Calculated properties

bare, unpassivated (0001) surface of the α polymorph of Al<sub>2</sub>O<sub>3</sub>, surface Al atom (bonded to 3 O, and to O of the adsorbate; 0.1 Å above the adsorbate-free surface's top heavy atom; one of 3 alike) beside intact adsorbed W(CO)6, adsorbed at an areal density of 0.73/nm² by HSE06 ΔSCF on r²SCAN+rVV10 geometries (remark: its lab check passed, but had no case like this; its calibration, in a metal, may not carry over) => core-level Al 2p3/2 binding energy (from the vacuum level of the adsorbate-free surface, calibrated to one measured line) 78.89 eV